Ca2VO4 [Pbam], (010) surface, 9.2 Å film
functional: HSE06
magnetization M: 0.14 μB per atom